a single Sb adatom on bare cubic TaN(100), distorted, unreacted with the surface
functional: GGA-PBEsol
remark: the same calculation in r2SCAN+rVV10 missed its lab check; a soft, vacancy-free slab, unlike the real crystal
−E_ads, relative to the free atom (positive for stable adsorption): 3.24 eV

clean (111) surface of copper, S atom (bonded to 2 O, and to Cu of the surface) of intact adsorbed SO2, 1.14 nm⁻² coverage
functional: r2SCAN ΔSCF on r2SCAN+rVV10 geometries
S 2p3/2 binding energy (referenced to the Fermi level, calibrated to one measured line): 164.00 eV

bare molybdenum(110), reaction Mo(PhEt)2 → C16H19Mo* + H* (by C-H scission; Mo(PhEt)2 = bis(ethylbenzene)molybdenum) at a full inhibitor layer of acetylacetone (enol) (bound by Hacac → C5H7O2* + ½ H2; 3.3 per nm²), less one molecule per cell,, A = 1.54 nm², P = 10 Pa
functional: transition-state theory on r2SCAN+rVV10
remark: not checked against measurements; with estimated vibrations
Ea(from adsorbed state, 250 °C) in the Arrhenius rate law: 0.59 eV
log10 of the prefactor of the reaction from the adsorbed state in s⁻¹ at 250 °C: 12.5
log10 k_fwd (k_fwd in s⁻¹, adsorbed reactant) at 250 °C: 6.8
log10(k_−1/s⁻¹) for the reverse step at 250 °C: 0.9
log10 of the probability of reaction per gas-surface collision at 250 °C: -3.7

surface step Ta(CH₃)Cl₄* + H* ⟶ TaCl₄* + CH₄* on Al₃Ta(110) terminated by Al
functional: rev-vdW-DF2
remark: this method missed its lab check; a lower minimum lies just before the saddle
E_act vs. separately adsorbed reactants: 0.42 eV

gas-phase ion-pair formation e⁻ + TeHMe → TeMe⁺ + H⁻ + e⁻
functional: r2SCAN-D4//ωB97X-D3(BJ)
remark: not checked against measurements
0 K thermochemical threshold energy: 10.27 eV

4H-SiC, defect pair of Al on the Si site and O at an interstitial site, 4H polytype, charge 0, spin 1/2, on the quasi-cubic site of Si, about Cs symmetry, nucleus: Si with 4 C at 1.87 to 1.89 Å, 4.48 Å from the atom with the most spin, mean of 2 alike
functional: HSE06 hybrid DFT
Voronoi spin population of the atom: 0.007 electrons
net s-electron spin within the atom's projector augmented-wave sphere: 0.001 electrons
p-projected spin magnetization within the atom's PAW sphere: 0.004 electrons
d-projected spin magnetization within the atom's PAW sphere: 0.001 electrons

dried a-SiO₂ with strained, exposed Si atoms and 1.4 free OH groups per nm², surface Si atom (bonded to 3 O, and to O of the adsorbate; 1.0 Å below the adsorbate-free surface's top heavy atom) beside reacted acetic acid (split into C2H3O2 (on Si) and H (on O)), 0.69 nm⁻² coverage
functional: r2SCAN+rVV10
remark: one small patch, and a learned potential made the glass; the surface is metastable, as it has a lower form; other products may be lower
min. Si-O bond distance: 1.62 Å
longest Si–O bond length: 1.65 Å
Si–O(ads) bond length: 1.66 Å

Ga_Mo in MoSi₂(101̄1) (hexagonal, Si termination, site depth 4.6 Å)
functional: rev-vdW-DF2
Ga height above the topmost atoms of the clean surface: -4.49 Å
displacement Δr of Ga from its nominal lattice site: 0.07 Å
nearest Ga–Si separation: 2.60 Å
nearest Ga–Mo separation: 3.15 Å
Bader charge on Ga: 0.27 e
Δr_max (host atoms): 0.19 Å

ordered Ge₀.₂₅Si₀.₇₅ (P4̄m2), As on the Si site, ordered alloy, 2g site coordinated by 2 Si and 2 Ge, mean distance 2.38 Å
functional: r2SCAN with HSE06 band edges + a hydrogenic model with r2SCAN's band mass
remark: this method missed its lab check
(1+/0) CTL above the VBM: 0.90 eV
(1+/0) CTL below the CBM: 0.03 eV

cleavage of the Si–H bond in Si(SiH₃)₃-H (Si cluster model) by aqueous HF₂⁻, 3 additional explicit water molecules, 1 M etchant, associative mechanism
functional: ωB97M-V/SMD//B3LYP-D4
remark: this method missed its lab check
Gibbs free energy of the reactant complex relative to the separated reactants at 25 °C: 27.9 kJ mol⁻¹
free energy of activation from the separated reactants to the first transition state at 25 °C (Si–F bond formation with 2 hydrogen transfers): 70.8 kJ mol⁻¹
ΔG(INT) vs. separated reactants (adduct, 25 °C): 62.2 kJ mol⁻¹
G(TS2) − G(separated reactants) for the Si–H bond-breaking and H-transfer step at 25 °C: 83.4 kJ mol⁻¹
G(product complex) − G(separated reactants) at 25 °C: -33.2 kJ mol⁻¹

beta-Si₃N₄, defect pair of a Si-on-N antisite defect and Ti on the Si site, q = +3, point group Cs
functional: r2SCAN meta-GGA
average distance between the defect Si atom and 3 neighboring N atoms: 1.710 Å
total spin magnetic moment: 2 Bohr magnetons

Si(100)-(2×1) surface with every surface dimer terminated by one H per atom, etch step (*Ge)2(*SiH)SiH + HCl(g) → (*Ge)(*SiH)SiHCl + *GeH (HCl breaking the Si-Ge back bond; Ge in place of two of the site's Si neighbours), in-plane supercell area: 1.18 nm2
functional: r2SCAN+rVV10
ZPVE correction to the adsorption energy before reaction: 0.03 eV
zero-point energy correction to the reaction energy, from separated reactants to product: 0.06 eV

gas-phase dissociation SeMe(NCO)⁺ → SeMe + NCO⁺
functional: ωB97M-V//ωB97X-D3(BJ)
remark: not checked against measurements
dissociation energy D_0: 5.74 eV

Gd,Ce-codoped t-HfO₂ (P42/nmc) with 12.5% Gd and 6.25% Ce on the cation sublattice and 3.12% of O sites vacant for charge compensation, 0 GPa, Hf₂₆Gd₄Ce₂O₆₂ quasirandom supercell, single configuration
functional: HSE06 hybrid DFT
remark: not checked against measurements; the tetragonal cell is distorted, and is tetragonal only on average
shortest cell edge in the pseudocubic setting: 5.130 Å
intermediate pseudocubic lattice constant: 5.143 Å
longest pseudocubic axis: 5.229 Å

LaNiC2 (Amm2), r2SCAN structure, axes a < b < c
functional: r2SCAN + Boltzmann transport with a constant mean free path
remark: this method missed its lab check; so anisotropic that a polycrystal's value can lie far from the mean
apparent charge-carrier density from the modulus of the mean Hall constant at 295 K: 11.6 ×10²² cm⁻³
μH/λ at 295 K (mean free path λ in nm): 0.323 cm2/V·s

pair of bare Cu(111) and, as its reference, amorphous SiO₂ with 4.1 OH/nm², initial uptake of TiBr4 with no inhibitor, at 10 Pa precursor
functional: transition-state theory on r2SCAN+rVV10 (no better than guessing on published processes)
remark: this method missed its lab check on sticking probabilities; first steps on ideal surfaces, not a film's selectivity; one patch of a glass that a learned potential made; the limits are for a further step that takes 1 s or no time; the reference surface relaxed to a lower form; the slab has a lower form; this approach missed its lab check on selectivity; uptake on Cu(111) is rough; uptake on SiO2 is rough
minimum log10 ratio of the uptake rate on Cu(111) to that on SiO₂ at 400 °C: 0.9
minimum log10 ratio of the uptake rate on Cu(111) to that on SiO₂ at 550 °C: -1.3
upper bound of log_10(r_Cu(111)/r_SiO₂), r = uptake rate, at 400 °C: 3.2
upper bound of log_10(r_Cu(111)/r_SiO₂), r = uptake rate, at 550 °C: 3.4